Q: What does sX-LDA give for Na₂LiAu₃C₆ [R32] (remark: doubtful: it includes the strain energy of another functional's geometry)?
A: The mixing enthalpy with respect to P6̄m2 LiAuC₂ and P6̄m2 NaAuC₂ is 2.574 meV atom⁻¹.